First-principles data

When Ti5RuIr4 in P4/mmm is calculated with r²SCAN, the Drude plasma energy ħΩ_p is 5.25 eV, the root-mean-square Fermi velocity is 4.15 ×10⁵ m/s, the bulk resistivity × electron mean free path is 7.81 ×10⁻¹⁶ Ω m², the lowest plasma frequency ωp is 3.63 eV, the maximum plasma energy ħω_p is 5.90 eV and the product of bulk resistivity and mean free path (ρ0λ) along the optimal axis is 6.23 ×10⁻¹⁶ Ω m². We ran r²SCAN on BaCaMgAu2 in I-4m2 and found that its Drude plasma energy ħΩ_p is 3.77 eV, its root-mean-square Fermi velocity is 4.80 ×10⁵ m/s, its bulk resistivity × electron mean free path is 18.5 ×10⁻¹⁶ Ω m², its lowest plasma frequency ωp is 3.66 eV, its maximum plasma energy ħω_p is 3.82 eV and its product of bulk resistivity and mean free path (ρ0λ) along the optimal axis is 17.8 ×10⁻¹⁶ Ω m². We ran r²SCAN on Ca3Ag2Zn in Cmmm and found that its Drude plasma energy ħΩ_p is 5.82 eV, its root-mean-square Fermi velocity is 6.48 ×10⁵ m/s, its bulk resistivity × electron mean free path is 10.5 ×10⁻¹⁶ Ω m², its lowest plasma frequency ωp is 5.60 eV, its maximum plasma energy ħω_p is 6.08 eV and its product of bulk resistivity and mean free path (ρ0λ) along the optimal axis is 9.94 ×10⁻¹⁶ Ω m². We ran r²SCAN on La3RuPd2 in Cmmm and found that its Drude plasma energy ħΩ_p is 3.51 eV, its root-mean-square Fermi velocity is 4.44 ×10⁵ m/s, its bulk resistivity × electron mean free path is 18.9 ×10⁻¹⁶ Ω m², its lowest plasma frequency ωp is 3.28 eV, its maximum plasma energy ħω_p is 3.71 eV and its product of bulk resistivity and mean free path (ρ0λ) along the optimal axis is 17.1 ×10⁻¹⁶ Ω m². We ran r²SCAN on NiZn5 in Amm2 and found that its Drude plasma energy ħΩ_p is 7.16 eV, its root-mean-square Fermi velocity is 9.11 ×10⁵ m/s, its bulk resistivity × electron mean free path is 9.37 ×10⁻¹⁶ Ω m², its lowest plasma frequency ωp is 6.47 eV, its maximum plasma energy ħω_p is 7.67 eV and its product of bulk resistivity and mean free path (ρ0λ) along the optimal axis is 8.51 ×10⁻¹⁶ Ω m². When Pd15PtBi4 in P4/mmm is calculated with r²SCAN, the Drude plasma energy ħΩ_p is 2.28 eV, the root-mean-square Fermi velocity is 2.99 ×10⁵ m/s, the bulk resistivity × electron mean free path is 30.8 ×10⁻¹⁶ Ω m², the lowest plasma frequency ωp is 1.69 eV, the maximum plasma energy ħω_p is 2.52 eV and the product of bulk resistivity and mean free path (ρ0λ) along the optimal axis is 25.1 ×10⁻¹⁶ Ω m². We ran r²SCAN on NbMnFeGa in F-43m and found that its Drude plasma energy ħΩ_p is 2.86 eV, its root-mean-square Fermi velocity is 3.96 ×10⁵ m/s, its bulk resistivity × electron mean free path is 27.2 ×10⁻¹⁶ Ω m² and its spin polarisation of the current is 90 %. When SrRh3P3 in C2/m is calculated with r²SCAN, the Drude plasma energy ħΩ_p is 2.85 eV, the root-mean-square Fermi velocity is 3.88 ×10⁵ m/s, the bulk resistivity × electron mean free path is 25.7 ×10⁻¹⁶ Ω m², the lowest plasma frequency ωp is 2.01 eV, the maximum plasma energy ħω_p is 3.87 eV and the product of bulk resistivity and mean free path (ρ0λ) along the optimal axis is 14.3 ×10⁻¹⁶ Ω m². When V5Ru6Si in P2/m is calculated with r²SCAN, the Drude plasma energy ħΩ_p is 2.02 eV, the root-mean-square Fermi velocity is 1.80 ×10⁵ m/s, the bulk resistivity × electron mean free path is 24.3 ×10⁻¹⁶ Ω m², the lowest plasma frequency ωp is 1.70 eV, the maximum plasma energy ħω_p is 2.26 eV and the product of bulk resistivity and mean free path (ρ0λ) along the optimal axis is 21.1 ×10⁻¹⁶ Ω m². When ScZrZn in I4mm is calculated with r²SCAN, the Drude plasma energy ħΩ_p is 2.94 eV, the root-mean-square Fermi velocity is 2.30 ×10⁵ m/s, the bulk resistivity × electron mean free path is 14.9 ×10⁻¹⁶ Ω m², the lowest plasma frequency ωp is 2.00 eV, the maximum plasma energy ħω_p is 3.32 eV and the product of bulk resistivity and mean free path (ρ0λ) along the optimal axis is 11.9 ×10⁻¹⁶ Ω m². When Sc2Ru2Al in Immm is calculated with r²SCAN, the Drude plasma energy ħΩ_p is 3.68 eV, the root-mean-square Fermi velocity is 3.75 ×10⁵ m/s, the bulk resistivity × electron mean free path is 15.3 ×10⁻¹⁶ Ω m², the lowest plasma frequency ωp is 3.28 eV, the maximum plasma energy ħω_p is 3.88 eV and the product of bulk resistivity and mean free path (ρ0λ) along the optimal axis is 14.3 ×10⁻¹⁶ Ω m². We ran r²SCAN on YFeSn2 in P-1 and found that its Drude plasma energy ħΩ_p is 1.50 eV, its root-mean-square Fermi velocity is 2.82 ×10⁵ m/s, its bulk resistivity × electron mean free path is 68.6 ×10⁻¹⁶ Ω m², its lowest plasma frequency ωp is 1.17 eV, its maximum plasma energy ħω_p is 1.89 eV and its product of bulk resistivity and mean free path (ρ0λ) along the optimal axis is 47.5 ×10⁻¹⁶ Ω m². We ran r²SCAN on Pd3Bi4 in C2/m and found that its Drude plasma energy ħΩ_p is 4.86 eV, its root-mean-square Fermi velocity is 7.38 ×10⁵ m/s, its bulk resistivity × electron mean free path is 16.2 ×10⁻¹⁶ Ω m², its lowest plasma frequency ωp is 4.14 eV, its maximum plasma energy ħω_p is 5.20 eV and its product of bulk resistivity and mean free path (ρ0λ) along the optimal axis is 14.5 ×10⁻¹⁶ Ω m². We ran r²SCAN+rVV10 on Cs4Ce3AgS8 in R-3m and found that its Drude plasma energy ħΩ_p is 0.12 eV, its root-mean-square Fermi velocity is 0.11 ×10⁵ m/s, its bulk resistivity × electron mean free path is 432 ×10⁻¹⁶ Ω m², its lowest plasma frequency ωp is 0.04 eV, its maximum plasma energy ħω_p is 0.14 eV and its product of bulk resistivity and mean free path (ρ0λ) along the optimal axis is 304 ×10⁻¹⁶ Ω m². We ran r²SCAN on Ba2Rh6SnAs in R-3 and found that its Drude plasma energy ħΩ_p is 2.49 eV, its root-mean-square Fermi velocity is 2.30 ×10⁵ m/s, its bulk resistivity × electron mean free path is 19.3 ×10⁻¹⁶ Ω m², its lowest plasma frequency ωp is 1.72 eV, its maximum plasma energy ħω_p is 2.80 eV and its product of bulk resistivity and mean free path (ρ0λ) along the optimal axis is 15.7 ×10⁻¹⁶ Ω m². When PdSb3Se6 in P21/m is calculated with r²SCAN+rVV10, the Drude plasma energy ħΩ_p is 1.05 eV, the root-mean-square Fermi velocity is 2.19 ×10⁵ m/s, the bulk resistivity × electron mean free path is 112 ×10⁻¹⁶ Ω m², the lowest plasma frequency ωp is 0.32 eV, the maximum plasma energy ħω_p is 1.63 eV and the product of bulk resistivity and mean free path (ρ0λ) along the optimal axis is 49.0 ×10⁻¹⁶ Ω m². When Au2AgAl in P4/mmm is calculated with r²SCAN, the Drude plasma energy ħΩ_p is 7.77 eV, the root-mean-square Fermi velocity is 12.6 ×10⁵ m/s, the bulk resistivity × electron mean free path is 10.5 ×10⁻¹⁶ Ω m², the lowest plasma frequency ωp is 7.11 eV, the maximum plasma energy ħω_p is 8.08 eV and the product of bulk resistivity and mean free path (ρ0λ) along the optimal axis is 9.77 ×10⁻¹⁶ Ω m². We ran r²SCAN on RhIr3Si4 in Pm and found that its Drude plasma energy ħΩ_p is 2.18 eV, its root-mean-square Fermi velocity is 3.82 ×10⁵ m/s, its bulk resistivity × electron mean free path is 42.0 ×10⁻¹⁶ Ω m², its lowest plasma frequency ωp is 1.26 eV, its maximum plasma energy ħω_p is 3.05 eV and its product of bulk resistivity and mean free path (ρ0λ) along the optimal axis is 22.6 ×10⁻¹⁶ Ω m². We ran r²SCAN on Ru2AlGe in Fm-3m and found that its Drude plasma energy ħΩ_p is 6.57 eV, its root-mean-square Fermi velocity is 6.88 ×10⁵ m/s and its bulk resistivity × electron mean free path is 9.37 ×10⁻¹⁶ Ω m². We ran r²SCAN on Ni9Zn2Ge in P4/mmm and found that its Drude plasma energy ħΩ_p is 3.90 eV, its root-mean-square Fermi velocity is 3.24 ×10⁵ m/s, its bulk resistivity × electron mean free path is 12.3 ×10⁻¹⁶ Ω m², its lowest plasma frequency ωp is 3.46 eV, its maximum plasma energy ħω_p is 4.10 eV and its product of bulk resistivity and mean free path (ρ0λ) along the optimal axis is 11.0 ×10⁻¹⁶ Ω m². When Ag2Cr2RhS6 in C2/m is calculated with r²SCAN, the Drude plasma energy ħΩ_p is 0.45 eV, the root-mean-square Fermi velocity is 1.12 ×10⁵ m/s, the bulk resistivity × electron mean free path is 292 ×10⁻¹⁶ Ω m², the lowest plasma frequency ωp is 0.40 eV, the maximum plasma energy ħω_p is 0.52 eV and the product of bulk resistivity and mean free path (ρ0λ) along the optimal axis is 226 ×10⁻¹⁶ Ω m². When Y2CoNi3 in R-3m is calculated with r²SCAN, the Drude plasma energy ħΩ_p is 2.40 eV, the root-mean-square Fermi velocity is 2.61 ×10⁵ m/s, the bulk resistivity × electron mean free path is 23.9 ×10⁻¹⁶ Ω m², the lowest plasma frequency ωp is 2.36 eV, the maximum plasma energy ħω_p is 2.48 eV and the product of bulk resistivity and mean free path (ρ0λ) along the optimal axis is 22.5 ×10⁻¹⁶ Ω m². When SrMg2In6 in Immm is calculated with r²SCAN, the Drude plasma energy ħΩ_p is 4.05 eV, the root-mean-square Fermi velocity is 7.34 ×10⁵ m/s, the bulk resistivity × electron mean free path is 23.3 ×10⁻¹⁶ Ω m², the lowest plasma frequency ωp is 3.02 eV, the maximum plasma energy ħω_p is 5.00 eV and the product of bulk resistivity and mean free path (ρ0λ) along the optimal axis is 15.4 ×10⁻¹⁶ Ω m². We ran r²SCAN+rVV10 on Ta10SeS3 in P4mm and found that its Drude plasma energy ħΩ_p is 3.30 eV, its root-mean-square Fermi velocity is 4.10 ×10⁵ m/s, its bulk resistivity × electron mean free path is 21.1 ×10⁻¹⁶ Ω m², its lowest plasma frequency ωp is 2.15 eV, its maximum plasma energy ħω_p is 3.74 eV and its product of bulk resistivity and mean free path (ρ0λ) along the optimal axis is 16.3 ×10⁻¹⁶ Ω m².